First-principles data

crystal & space group & system & functional & remark & ionization potential (IP) [eV] & measured \\
\hline
Sc3AlN4 & R-3m & (11-20) surface, 4.7 Å film & SCAN & - & 3.41 & - \\
rhombohedral HfSSe & R3m, rhombohedral & atomically thin sheet, 4 layers & DFT-PBEsol & doubtful & 6.36 & - \\
BiSbSeTe2 & - & sheet & DFT (r2SCAN) & doubtful & 5.77 & - \\
wurtzite CdTe(11-20) surface & P63mc, hexagonal & 11.5 Å film & optB88-vdW & - & 5.50 & CdTe (F-43m): ionisation energy 5.7 eV \\
TlAlPAs & Pm & (010) surface, 6.2 Å film & DFT-PBE & - & 5.12 & - \\
trigonal PtS2 & P-3m1, trigonal & atomically thin sheet, 3 layers & hybrid DFT (HSE06) & - & 5.82 & - \\
tetradymite-type Sb2SeTe2 & - & atomically thin sheet, 1 layer & hybrid DFT (HSE06) & - & 5.12 & - \\
Ga2PAs & Pmn21 & (100) surface, 5.9 Å film & revPBE+D3(BJ) & - & 5.39 & - \\
beta-Si3N4 & P63/m & (0001) surface, 7.3 Å film & DFT-PBE & - & 5.76 & - \\
rhombohedral ZnSiN2(11-20) surface & R3m, rhombohedral & 7.6 Å film & PBE+D3(BJ) & - & 5.45 & - \\
rhombohedral In4NP2As(11-20) surface & R3m, rhombohedral & 6.1 Å film & RPBE & - & 4.76 & - \\
melilite-type La2Si3N4O3(100) surface & - & 7.8 Å film & HSE03 & - & 4.39 & - \\
HfZrS4 & P2/m & sheet, 3 layers & vdW-DF-cx & - & 6.27 & - \\
BiSbS2Te & - & atomically thin sheet & WC & - & 6.06 & - \\
rhombohedral Zn4MgS4Se(11-20) surface & R3m, rhombohedral & 7.8 Å film & DFT-PBE & - & 6.16 & - \\
orthorhombic ordered Sn0.5Si0.5O2(100) surface & Pmn21, orthorhombic & 4.4 Å film & TPSS & - & 6.80 & - \\
rhombohedral InScY2N4(11-20) surface & R3m, rhombohedral & 6.7 Å film & DFT-PBEsol & - & 3.63 & - \\
tetragonal ordered InAs0.2Sb0.8(100) surface & I-4m2, tetragonal & 9.3 Å film & DFT (r2SCAN) & - & 4.83 & - \\
orthorhombic ordered Ge0.5Si0.5O2(100) surface & Pmn21, orthorhombic & 5.6 Å film & DFT (LDA) & - & 8.40 & - \\
BaCa2Sb2 & P-3m1 & (11-20) surface, 7.6 Å film & DFT (LDA) & - & 3.97 & - \\
orthorhombic NbGaO4(010) surface & Cmmm, orthorhombic & 13.4 Å film & HSE06@PBE & - & 8.43 & - \\
HfOTe & P3m1 & (11-20) surface, 3.5 Å film & optB88-vdW & - & 6.00 & - \\
orthorhombic Al2InN3(110) surface & Cmc21, orthorhombic & 9.8 Å film & PW91 & - & 5.30 & - \\
tetragonal NbLaO4(001) surface & - & 5.7 Å film & DFT-PBEsol & - & 6.80 & - \\
trigonal Cd2BaSb2(10-11) surface & P-3m1, trigonal & 3.7 Å film & DFT (LDA) & - & 3.92 & - \\
CaCl2 & - & thin (001)-oriented layer, about 10 Å thick & DFT (LDA) & - & 6.96 & - \\
cubic CdO(110) surface & F-43m, cubic & 10.8 Å film & rSCAN & - & 5.93 & - \\
CdHgSSe & P3m1 & (11-20) surface, 8.6 Å film & DFT-PBE & - & 5.75 & - \\
rhombohedral AlY3N4(11-20) surface & R-3m, rhombohedral & 8.3 Å film & HSEsol & - & 3.38 & - \\
orthorhombic PdK2O2(010) surface & Immm, orthorhombic & 5.3 Å film & DFT (LDA) & - & 1.88 & - \\
trigonal InBPAs(11-20) surface & P3m1, trigonal & 7.4 Å film & DFT-PBEsol & - & 4.89 & - \\
rhombohedral Sb2Se2Te & R3m, rhombohedral & atomically thin sheet, 1 layer & DFT (LDA) & doubtful & 5.19 & - \\